We ran DFT-LDA on As substituting for Se in orthorhombic Pb4SSe2Te (No. 65) (1 in every 8 substituted) (remark: doubtful: it includes the strain energy of another functional's geometry) and found that its substitution energy is 1.39 eV.
We ran SevenNet-l3i5 (machine-learned potential) on Co substituting for Cr in L12 CrPt3 (No. 221) (1 in every 8 substituted) and found that its substitution energy is 0.62 eV.
We ran DFT (PBEsol) on Si substituting for Ga (site 2 of 3) in MgAg2Ga5 (Pbam) (1 in 20) and found that its substitution energy is 0.55 eV.
When Se substituting for P (site 1 of 2) in monoclinic La5P4S (No. 12) (1 in every 12 substituted) is calculated with r2SCAN meta-GGA, the substitution energy is -1.09 eV.
We ran HSE06 hybrid DFT on Cu substituting for Pt (10-fold site) in triclinic Al2Pt8Si (No. 2) (1 in every 24 substituted) and found that its substitution energy is 0.19 eV.
We ran r2SCAN meta-GGA on Hf substituting for Ti (site 6 of 6) in Ti2CN (P3m1) (1 in 24) (remark: doubtful) and found that its substitution energy is 0.19 eV.
We ran r2SCAN meta-GGA on V substituting for Nb in Nb3Te4 (P63/m) (1 in 12) and found that its substitution energy is 0.61 eV.
When Sb substituting for Ni in cubic NiV3 (No. 223) (1 in every 8 substituted) is calculated with HSE06 hybrid DFT, the substitution energy is 0.01 eV.
We ran r2SCAN meta-GGA on Ag substituting for Zn in defect chalcopyrite Ga2Se4Zn (1 in every 5 substituted) and found that its substitution energy is 2.15 eV.
We ran DFT (PBEsol) on Sb substituting for Sn (site 2 of 2) in Sn2PtS3Se3 (P3m1) (1 in 8) (remark: doubtful: it includes the strain energy of another functional's geometry) and found that its substitution energy is 0.87 eV.
When Cd substituting for In in rhombohedral Ga5InP6 (No. 146) (1 in every 4 substituted) is calculated with r2SCAN meta-GGA (remark: doubtful), the substitution energy is 1.14 eV.
When Cd substituting for Zn in B3 OZn (1 in every 16 substituted) is calculated with r²SCAN+rVV10, the substitution energy is 1.11 eV.
We ran HSE06 hybrid DFT on Se substituting for Ge in stannite Cu2GeHgS4 (No. 121) (1 in every 5 substituted) (remark: doubtful: it includes the strain energy of another functional's geometry) and found that its substitution energy is 3.50 eV.
We ran HSE06 hybrid DFT on Hf substituting for Mo in β-MoB2 (R-3m) (1 in 8) and found that its substitution energy is -0.74 eV.
When Sn substituting for Ga (5-fold site) in orthorhombic Ga2IrLaPt (No. 67) (1 in every 12 substituted) is calculated with MS-B86bl (remark: doubtful: it includes the strain energy of another functional's geometry), the substitution energy is 0.53 eV.
We ran SevenNet-0 (machine-learned potential) on I substituting for Te (next to 3 Ca and 3 Sr) in trigonal Ca2SrTe3 (No. 164) (1 in every 12 substituted) and found that its substitution energy is -0.25 eV.
When Na substituting for Ca in CaCd2 (P63/mmc) (1 in 12) is calculated with optB88-vdW (remark: doubtful: it includes the strain energy of another functional's geometry), the substitution energy is 0.66 eV.
When Cl substituting for S (site 7 of 7) in rhombohedral MgS7Zn6 (No. 160) (1 in every 21 substituted) is calculated with r2SCAN meta-GGA, the substitution energy is 1.95 eV.
We ran DFT-LDA on S substituting for O (site 1 of 4) in tetragonal Ba2O9Ta5 (No. 123) (1 in every 18 substituted) (remark: doubtful: it includes the strain energy of another functional's geometry) and found that its substitution energy is 5.98 eV.
When Na substituting for Mg in orthorhombic AuCuMgO4 (No. 74) (1 in every 4 substituted) is calculated with DFT (PBEsol) (remark: doubtful: it relaxed to a cell whose proportions differ from the given one's by over 8%), the substitution energy is 2.96 eV.
When Sn substituting for Sb in trigonal PdPtSb2 (No. 164) (1 in every 18 substituted) is calculated with r²SCAN+SOC (remark: doubtful: it includes the strain energy of another functional's geometry), the substitution energy is -0.21 eV.
We ran SevenNet-l3i5 (machine-learned potential) on In substituting for Cu in hexagonal Cu3Sn (No. 194) (1 in every 18 substituted) and found that its substitution energy is 0.64 eV.
We ran MACE-MPA-0 (machine-learned potential) on Co substituting for As in tetragonal AsNi2PRh2 (No. 99) (1 in every 4 substituted) and found that its substitution energy is 2.02 eV.
We ran r2SCAN meta-GGA on Mo substituting for Ta in TaIrSi (Pnma) (1 in 8) and found that its substitution energy is 0.99 eV.
We ran DFT-LDA on Ti substituting for vanadium in trigonal C3TaVW (No. 156) (1 in every 4 substituted) (remark: doubtful: it includes the strain energy of another functional's geometry) and found that its substitution energy is -1.23 eV.
When Bi substituting for Se (site 3 of 3) in trigonal MoSSe (No. 156) (1 in every 12 substituted) is calculated with PET-OMat-S+D3(BJ) (machine-learned potential), the substitution energy is 1.62 eV.
We ran HSE06 hybrid DFT on Zn substituting for Si (next to 1 Ir, 1 Si and 7 Y) in Y2IrSi2 (C2/m) (1 in 12) (remark: doubtful: it includes the strain energy of another functional's geometry) and found that its substitution energy is 1.11 eV.
We ran HSE06 hybrid DFT on Bi substituting for Sn in tetragonal RhSn2 (No. 140) (1 in every 16 substituted) and found that its substitution energy is 0.65 eV.
We ran DFT (PBEsol) on As substituting for O in CaO (1 in every 16 substituted) and found that its substitution energy is 8.02 eV.
We ran r²SCAN+D3(BJ)-ATM on In substituting for W (site 1 of 2) in SnW2MoS8 (Pmm2) (1 in 4) and found that its substitution energy is 3.71 eV.
When Si substituting for In in monoclinic Ba3In2P4 (No. 15) (1 in every 8 substituted) is calculated with HSE06 hybrid DFT, the substitution energy is 1.27 eV.
We ran SevenNet-l3i5 (machine-learned potential) on Hf substituting for Zr in rhombohedral Fe3MoZr2 (No. 166) (1 in every 12 substituted) and found that its substitution energy is -0.19 eV.